{"compound": "trigonal AgCu", "space_group": "#156", "system": "under biaxial strain of -2.25% in the (11-20) plane, other dimensions fixed", "method": "DFT-PBEsol", "remark": "doubtful", "strain-induced change in total energy [meV per atom]": 14.31}
{"compound": "cubic CsPbCl3", "space_group": "#221", "method": "DFT-PBEsol", "bulk elastic modulus [GPa]": 25, "measured": "bulk modulus = 20.5 GPa (cubic perovskite, single crystal, 323 K, adiabatic, Hill average from single-crystal elastic constants, ultrasonic pulse)"}
{"compound": "orthorhombic InGa2PAs2", "space_group": "#44", "system": "(001)-plane biaxial strain: -3%", "method": "DFT-PBEsol", "a [Å]": 3.916, "lattice parameter b [Å]": 3.932, "unit-cell edge length c [Å]": 17.74, "density [g/cc]": 5.290, "nearest-neighbor distance averaged over all atoms [Å]": 2.421, "shortest center-to-vertex distance in the Ga coordination polyhedron [Å]": 2.364}
{"compound": "trigonal VReS3Se", "space_group": "#156", "method": "PBE+D3(BJ)", "density [g/cc]": 6.592, "nearest-neighbor distance averaged over all atoms [Å]": 2.386, "a [Å]": 3.206, "unit-cell edge length c [Å]": 11.66, "average distance from the V site to its 6 nearest neighbors [Å]": 2.405}